Computed values

second transition state in the aqueous cleavage of the Ti-N bond of TiF3-NH2 (a cluster model of the oxidised surface of a nitride of Ti) by HF2⁻, 3 further explicit waters, etchant at 1 mol/L, a path on which the metal first binds the new group; at this point: Ti-N breaks by ωB97M-V/SMD//B3LYP-D4 => Wiberg bond index of the Ti–N bond to the leaving group 0.08, central Ti atomic charge (IAO) 1.62 e, IAO charge q(N) of the leaving atom -0.85 e